Calculated properties

1. Ti2ZnGa3 (space group P2/m): DFT (r2SCAN) lattice constant a 3.792 Å, lattice constant b 3.970 Å, lattice constant c 6.336 Å, density 6.755 g/cm³, mean distance to the nearest neighbour 2.688 Å, mean distance from Ga to its 12 nearest neighbours 2.782 Å
2. Sr2Bi2O7 (space group Imma): DFT (r2SCAN) lattice constant a 7.813 Å, lattice constant b 10.81 Å, lattice constant c 7.892 Å
3. ilmenite-type ZnSiO3 (space group R-3), Fe substituting for Zn, 1 in 8: DFT (r2SCAN) lattice constant a 4.748 Å, lattice constant c 13.81 Å, mean distance from the doped site to its 3 nearest neighbours 2.021 Å, change in volume per atom 0.313 %
4. monoclinic C6 Si5 W1 (space group P2), B dopant on a C site (BC) (next to 3 Si and 1 W), sublattice concentration 1/12: DFT (r2SCAN) lattice constant a 4.441 Å, lattice constant b 4.453 Å, lattice constant c 7.053 Å, mean distance from the doped site to its 4 nearest neighbours 1.986 Å, change in volume per atom 1.266 %